DFT results

the product complex of the gas-phase silylation Co(EtCp)2 + SiH4 → Co(EtCp)(SiH3) + EtCpH, doublet; EtCpH: 1-ethylcyclopentadiene by PW6B95-D3(BJ)//ωB97X-D3(BJ) (remark: not checked against measurements) => enthalpy at 298 K relative to the separated reactants 60.6 kJ/mol
GaH2(C2H5)···AlH2(C2H5) product complex formed by gas-phase ligand exchange between GaH(C2H5)2 and AlH3, singlet state by PBE0-D3(BJ)//ωB97X-D3(BJ) (remark: not checked against measurements) => enthalpy at 298 K relative to the separated reactants -146.3 kJ/mol
the reactant complex of the gas-phase protolysis Nb(CH3O)F4 + CH3OH → Nb(CH3O)2F3 + HF, singlet by PW6B95-D3(BJ)//ωB97X-D3(BJ) (remark: not checked against measurements) => enthalpy at 298 K relative to the separated reactants -86.4 kJ/mol
reactant adduct in the vapor-phase ligand-exchange step WHBr4 + AlH3 → WH2Br3 + AlH2Br, doublet state by PBE0-D3(BJ)//ωB97X-D3(BJ) (remark: not checked against measurements; strong spin-orbit coupling is left out) => enthalpy at 298 K relative to the separated reactants -117.4 kJ/mol
product complex of the gas-phase ligand exchange YCp3 + AlCl3 → YCp2Cl + AlCpCl2, singlet state by PBE0-D3(BJ)//ωB97X-D3(BJ) (remark: not checked against measurements) => enthalpy at 298 K relative to the separated reactants -145.2 kJ/mol
pre-reactive complex for the protonolysis reaction BBr3 + CH3C(O)OH → BBr2OC(CH3)(O) + HBr in the gas phase, singlet state by PW6B95-D3(BJ)//ωB97X-D3(BJ) (remark: not checked against measurements) => enthalpy at 298 K relative to the separated reactants -59.3 kJ/mol
an intermediate of the gas-phase addition Mo((CH3)3CN)2(N(CH3)2)2 + BH3 → MoH(BH2NC(CH3)3)((CH3)3CN)(N(CH3)2)2, singlet, with both the old and the new bonds by r²SCAN-D4//ωB97X-D3(BJ) (remark: not checked against measurements) => enthalpy at 298 K relative to the separated reactants -150.6 kJ/mol
intermediate of the gas-phase protolysis Pt(CH3)2(cod) + PH3 → Pt(CH3)(PH2)(cod) + CH4, singlet, whose only reacting bonds are the old Pt-C and the new Pt-P; cod: 1,5-cyclooctadiene by PBE0-D3(BJ)//ωB97X-D3(BJ) (remark: not checked against measurements) => enthalpy at 298 K relative to the separated reactants 44.2 kJ/mol
RuH2Cl2···BH2Cl product complex formed by gas-phase ligand exchange between RuHCl3 and BH3, singlet state by PBE0-D3(BJ)//ωB97X-D3(BJ) (remark: not checked against measurements; a ground state's spin is unsure) => enthalpy at 298 K relative to the separated reactants -148.5 kJ/mol
the reactant complex of the gas-phase insertion MoI4 + SiH2 → Mo(SiH2I)I3, triplet by PBE0-D3(BJ)//ωB97X-D3(BJ) (remark: not checked against measurements) => enthalpy at 298 K relative to the separated reactants -128.5 kJ/mol
SiHCl2CH3···Ga(CH3)2Cl product complex formed by gas-phase ligand exchange between SiHCl3 and Ga(CH3)3, singlet state by r²SCAN-D4//ωB97X-D3(BJ) (remark: not checked against measurements) => enthalpy at 298 K relative to the separated reactants -101.9 kJ/mol
product complex of the gas-phase ligand exchange Mo((CH3)3CN)2Cl2 + Al(CH3)3 → Mo((CH3)3CN)2(CH3)Cl + Al(CH3)2Cl, singlet state by ωB97M-V//ωB97X-D3(BJ) (remark: not checked against measurements) => enthalpy at 298 K relative to the separated reactants -153.0 kJ/mol
RC for the gas-phase protolysis ZnCl2 + (CH3)2NNH2 → Zn(CH3N(CH3)NH)Cl + HCl, singlet state by ωB97M-V//ωB97X-D3(BJ) (remark: not checked against measurements) => enthalpy at 298 K relative to the separated reactants -108.5 kJ/mol
pre-reactive complex for the protonolysis reaction MoOCl4 + CH3CH2OH → MoO(CH3CH2O)Cl3 + HCl in the gas phase, singlet state by PBE0-D3(BJ)//ωB97X-D3(BJ) (remark: not checked against measurements) => enthalpy at 298 K relative to the separated reactants -63.1 kJ/mol
intermediate in the gas-phase formation of Ru(CH3)3Cl and Al(CH3)2Cl from Ru(CH3)2Cl2 and Al(CH3)3 via ligand exchange, triplet state, old and new bonds both present by ωB97M-V//ωB97X-D3(BJ) (remark: not checked against measurements) => enthalpy at 298 K relative to the separated reactants -90.9 kJ/mol
product complex of the gas-phase ligand exchange Ir(Me-amd)(CO)2 + SiH2Cl2 → IrCl(CO)2 + SiH2ClN(C(CH3)(NCH3))(CH3), singlet; Me-amd: N,N'-dimethylacetamidinate by PBE0-D3(BJ)//ωB97X-D3(BJ) (remark: not checked against measurements) => enthalpy at 298 K relative to the separated reactants -74.4 kJ/mol